DFT results

polar orthorhombic (Pca21) HfO2 with Nb on 12.5% of the cation sites and N on 6.25% of the anion sites, stress-free, one quasi-random Hf28Nb4O60N4 cell, uniform polarization reversal through the tetragonal structure by HSE06 on r²SCAN+rVV10 geometries (remark: the tetragonal structure is distorted) -> calculated electronic band gap (at the transition state) 3.9 eV
AlN (P6_3mc, hexagonal), threading dislocation of pure edge character (Burgers vector a), Burgers vector 1/3⟨11-20⟩, line along [0001], glide plane (1-100), core structure: open 10 ring, dipole array with cores 18 Å apart by HSE06 on r²SCAN geometries (remark: the same calculation in r2SCAN missed its lab check; depends a little on where the elastic correction puts the line; microscopy shows another core structure; its two lowest structures tie in other cells; the structures' cores lie at unlike spacings) -> excess core energy per unit length over the most stable r2SCAN core structure 0.165 eV/Å
Rh⁺ + PF3⁻ ion-pair channel in electron collisions with gas-phase Rh(PF3) by CCSD(T)//ωB97X-D3(BJ) (remark: not checked against measurements; an atom's spin-orbit lowering may be too small) -> thermodynamic threshold (T = 0 K) 10.12 eV
Ru(0001), with a full layer of H in fcc hollows, N atom (bonded to 3 C; one of 2 alike) of intact adsorbed 1,3-dimethylimidazol-2-ylidene, coverage 0.99 per nm² by r²SCAN on r²SCAN+rVV10 geometries (remark: at best metastable, as a reacted form is lower) -> ground-state partial charge on N from Bader analysis -1.32 e